DFT results

* the gas-phase reaction InH2(SiH3) → InH + SiH4: CCSD(T)//PBE0-D3(BJ) (remark: not checked against measurements) ΔH‡ (298 K), one step 135.9 kJ/mol
* MoI4 + SiH4 → Mo(SiH3)I3 + HI (silylation, gas phase): PBE0-D3(BJ)//ωB97X-D3(BJ) (remark: not checked against measurements) 298 K activation enthalpy for the triplet channel measured from the separated-reactant asymptote 113.2 kJ/mol
* the gas-phase reaction HfBr4 + H2S → HfBr3(SH) + HBr: ωB97M-V//PBE0-D3(BJ) (remark: not checked against measurements; the barrier from the reactants' complex may be much higher) enthalpy of activation at 298 K (one step, relative to separated reactants) 70.6 kJ/mol, apparent Gibbs free energy barrier of the single step at 298 K and 1 bar, relative to infinitely separated reactants 110 kJ/mol, apparent Gibbs free energy barrier of the single step at 500 K and 1 bar, relative to infinitely separated reactants 137 kJ/mol, apparent Gibbs free energy barrier of the single step at 700 K and 1 bar, relative to infinitely separated reactants 164 kJ/mol
* the gas-phase reaction Te(iPr)2 + H2O → Te(iPr)(OH) + C3H8: ωB97M-V//PBE0-D3(BJ) (remark: not checked against measurements; the barrier from the reactants' complex may be much higher) enthalpy of activation at 298 K (one step, relative to separated reactants) 244.3 kJ/mol, apparent Gibbs free energy barrier of the single step at 298 K and 1 bar, relative to infinitely separated reactants 287 kJ/mol, apparent Gibbs free energy barrier of the single step at 500 K and 1 bar, relative to infinitely separated reactants 317 kJ/mol, apparent Gibbs free energy barrier of the single step at 700 K and 1 bar, relative to infinitely separated reactants 346 kJ/mol
* gas-phase oxidative addition Ru(tmm)(CO)2 + HI → RuH(tmm)I(CO)2, tmm: trimethylenemethane: PBE0-D3(BJ)//ωB97X-D3(BJ) (remark: the same calculation in ωB97M-V missed its lab check on activation energies; the saddle lies below the product) activation enthalpy at 298 K relative to the separated reactants on the singlet surface -57.6 kJ/mol
* gas-phase protolysis Ru(CH3)Cp(CO)2 + CH3OH → Ru(CH3O)Cp(CO)2 + CH4: PW6B95-D3(BJ)//ωB97X-D3(BJ) (remark: the same calculation in ωB97M-V missed its lab check on activation energies) activation enthalpy at 298 K relative to the separated reactants on the singlet surface 202.9 kJ/mol
* gas-phase reaction SnH3(nPr) → SnH2 + C3H8: PBE0-D3(BJ) (remark: not checked against measurements) ΔH‡ (298 K), one step 214.2 kJ/mol, one-step activation entropy at 298 K and 1 bar 4 J/(mol K)
* gas-phase reaction Rh(dmap)3 + H2 → RhH(dmap)2 + Hdmap, dmap: 1-dimethylamino-2-propoxo: r²SCAN-D4//PBE0-D3(BJ) (remark: not checked against measurements; oxidative addition wasn't searched) enthalpy of activation at 298 K (one step, relative to separated reactants) 62.2 kJ/mol
* gas-phase reaction In(NEtMe)3 → In(NHMe)(NEtMe)2 + C2H4: PBE0-D3(BJ) (remark: not checked against measurements) ΔH‡ (298 K), one step 245.7 kJ/mol, one-step activation entropy at 298 K and 1 bar -3 J/(mol K)
* formation of CH3SiH2SiCl(CH3)CH3 from SiCl(CH3)3 and SiH2 via gas-phase insertion: PW6B95-D3(BJ)//ωB97X-D3(BJ) (remark: the same calculation in ωB97M-V missed its lab check on activation energies) activation enthalpy at 298 K relative to the separated reactants on the singlet surface 15.0 kJ/mol
* gas-phase protolysis MoO2Cl2 + (CH3)2NNH2 → MoO2(CH3N(CH3)NH)Cl + HCl: PW6B95-D3(BJ)//ωB97X-D3(BJ) (remark: the same calculation in ωB97M-V missed its lab check on activation energies) activation enthalpy at 298 K relative to the separated reactants on the singlet surface 12.6 kJ/mol
* gas-phase reaction Hdmap → CH3CHCHN(CH3)CH3 + H2O, Hdmap: 1-dimethylamino-2-propanol: CCSD(T)//PBE0-D3(BJ) (remark: the same calculation in ωB97M-V missed its lab check on main-group barriers) enthalpy of activation at 298 K for a single step 284.5 kJ/mol
* gas-phase reaction SiMe3(OEt) + HF → SiMe2F(OEt) + CH4: ωB97M-V//PBE0-D3(BJ) (remark: not checked against measurements; the barrier from the reactants' complex may be much higher) enthalpy of activation at 298 K (one step, relative to separated reactants) 123.6 kJ/mol, apparent Gibbs free energy barrier of the single step at 298 K and 1 bar, relative to infinitely separated reactants 169 kJ/mol, apparent Gibbs free energy barrier of the single step at 500 K and 1 bar, relative to infinitely separated reactants 200 kJ/mol, apparent Gibbs free energy barrier of the single step at 700 K and 1 bar, relative to infinitely separated reactants 231 kJ/mol
* gas-phase reaction MoMe6 + NH3 → MoMe5(NH2) + CH4: ωB97M(2)//PBE0-D3(BJ) (remark: not checked against measurements; the barrier from the reactants' complex may be much higher) enthalpy of activation at 298 K (one step, relative to separated reactants) 73.5 kJ/mol
* the gas-phase reaction Si(NHtBu)(OMe)3 → Si(NH2)(OMe)3 + Me2C=CH2: r²SCAN-D4//PBE0-D3(BJ) (remark: not checked against measurements) ΔH‡ (298 K), one step 265.9 kJ/mol
* gas-phase reaction AlH2(CH3CH(CH3)O) → AlH2(CH3) + CH3CHO: r²SCAN+rVV10//PBE0-D3(BJ) (remark: the same calculation in ωB97M-V missed its lab check on main-group barriers; the saddle lies below the separated products) enthalpy of activation at 298 K for a single step 135.5 kJ/mol